First-principles data

## Sn₃O₄ (space group P2₁/c), two-dimensional structure, thickness of 2 layers
HSEsol results
calculated smallest direct gap: 2.856 eV

## Sc₅GaN₆(010) (space group C2/m), 14.1 Å thick film
LDA results
remark: doubtful: it includes the strain energy of another functional's geometry
surface energy: 2.9 J/m2